Computed values

the second intermediate in the aqueous cleavage of the Ge-Ge bond of GeHF2-GeH3 (a cluster model of germanium) by F⁻, 3 further explicit waters, etchant at 1 mol/L, associative path; at this point: adduct by B3LYP-D4/C-PCM → Ge–Ge(leaving group) distance 2.482 Å, new-bond length d(Ge–O) 2.221 Å, entering group–reaction centre–leaving group bond angle 91 degrees
amorphous oxide of In and Ga in the atomic ratio 1:2, Ga atom (neighbours O at 1.83, 1.89 and 1.95 Å; nearest metal Ga at 2.91 Å; 1.92 Å from the defect) with the most spin in its sphere at an O vacancy holding one H (charge 0; as H on metal; the missing O was bonded to 2 Ga; nearest metals Ga at 1.6 Å, Ga at 1.9 Å, Ga at 2.6 Å, In at 3.2 Å and Ga at 3.5 Å) by DFT-r2SCAN (remark: a learned potential made the glass; it may ionize in a larger cell; this form is never the stable one in HSE06) → s-projected atomic spin population (PAW sphere) 0.189 electrons, p-orbital spin population in the atom's PAW sphere 0.138 electrons, d-orbital spin population in the atom's PAW sphere 0.001 electrons